Simulation summary

r2SCAN run on calcium molybdate in I41/amd, No. 141 finished: lattice constant a = 7.359 Å, lattice constant c = 6.598 Å
r2SCAN run on ZnAg2GeSe4 in Fmm2, No. 42 finished: lattice constant a = 7.964 Å, lattice constant b = 7.967 Å, lattice constant c = 12.53 Å, density = 5.596 g/cm³, mean distance to the nearest neighbour = 2.465 Å, mean distance from Ag to its 4 nearest neighbours = 2.633 Å